With a mean-field microkinetic model on r²SCAN+rVV10//rev-vdW-DF2 (worse than guessing on published processes), we obtain for thermally activated atomic layer deposition of Ni2Si via a Ni(CO)4–SiH2Cl2 pulse sequence on (100)-oriented, nickel-terminated δ-Ni2Si (unit cell with b < a < c) (doses: 10 Pa for 2 s then 100 Pa for 10 s, with 5 s purges) (remark: this model missed its lab check; growth from the precursor alone may be false; the model has no sink for the precursor's carbon, so any that stays limits growth; some by-products' volatility is assumed; unlimited, CVD-like growth from an endless supply of gas, off the film's composition, with solid C favoured) a net growth per cycle (GPC) of Ni at 100 °C of 680 atoms/nm², a net growth per cycle (GPC) of Si at 100 °C of 35 atoms/nm², a net growth per cycle (GPC) of Ni at 200 °C of 23000 atoms/nm², a net growth per cycle (GPC) of Si at 200 °C of 46000 atoms/nm², a net growth per cycle (GPC) of Ni at 300 °C of 160000 atoms/nm² and a net growth per cycle (GPC) of Si at 300 °C of 330000 atoms/nm².

Calculations on thermal ALD of NiSi on Ni/Si-terminated NiSi(111) from Ni(CO)4, then Si2Cl6, then H2 (doses: 10 Pa for 2 s then 100 Pa for 10 s then 100 Pa for 10 s, with 5 s purges) with a mean-field microkinetic model on optB88-vdW//rev-vdW-DF2 (worse than guessing on published processes) (remark: this model missed its lab check; growth from the precursor alone may be false; the model has no sink for the precursor's carbon, so any that stays limits growth; no growth of NiSi, with solid C favoured; that may be false, as this functional puts deposition too far uphill) yield a net growth per cycle (GPC) of Ni at 100 °C of 0.00 atoms/nm² and a net growth per cycle (GPC) of Si at 100 °C of 0.00 atoms/nm².

With a mean-field microkinetic model on optB88-vdW//rev-vdW-DF2 (worse than guessing on published processes), we obtain for thermal ALD of NiSi2 on Si-terminated NiSi2(111) from Ni(Me-amd)2, then SiH2I2 (doses: 10 Pa for 2 s then 100 Pa for 10 s, with 5 s purges, Me-amd: N,N'-dimethylacetamidinate) (remark: this model missed its lab check; growth from the precursor alone may be false; the precursor already loosens a ligand as it lands; the model has no sink for the precursor's carbon, so any that stays limits growth; saturation is unsure, as dense layers rebuild the surface; no growth of NiSi2, with solid C favoured; that may be false, as this functional puts deposition too far uphill; not yet steady) a net growth per cycle (GPC) of Ni at 200 °C of 0.034 atoms/nm² and a net growth per cycle (GPC) of Si at 200 °C of 0.016 atoms/nm².